Computed values

At the RPBE level, Cu_Co in α-cobalt shows a local magnetic moment on the solute atom of 0.1 Bohr magnetons and a defect-induced change in total magnetic moment of -1.6 Bohr magnetons.